Simulation summary

[r²SCAN] Sc2YLaS4 (P2/m, no. 10): mean Bader charge (La) = 1.47 e, mean Bader charge (Y) = 1.71 e, mean Bader charge (Sc) = 1.65 e, mean Bader charge (S) = -1.62 e
[r²SCAN] CoMg15 (P-6m2, no. 187): mean Bader charge (Co) = -4.61 e